Computed values

When an N atom (in C6H19N3OTa; bonded to 2 C and Ta; accepting an H bond from O; one of 2 alike) of the adsorbed product of the step O-Ta(NMe2)4* + H2O → O-Ta(NMe2)3(OH)* + HNMe2 (earlier: Ta(NMe2)5 binds at O-H and loses NMe2 as HNMe2) on hydroxylated m-HfO₂(1̄11) with terminal and bridging OH coverages of 2.3 and 2.3 nm⁻² (adsorption density 0.76 nm⁻²) is calculated with r²SCAN ΔSCF on r²SCAN+rVV10 geometries (remark: not checked against measurements; the product may have lower forms), the core-level N 1s binding-energy shift (relative to N bonded to 2 C and Ta in gaseous Ta(NMe2)5, a mean over 5 such atoms) is 0.20 eV, the initial-state part of the N 1s shift (relative to N bonded to 2 C and Ta in gaseous Ta(NMe2)5, a mean over 5 such atoms) is 1.15 eV and the final-state (screening) part of the N 1s shift (relative to N bonded to 2 C and Ta in gaseous Ta(NMe2)5, a mean over 5 such atoms) is -0.95 eV.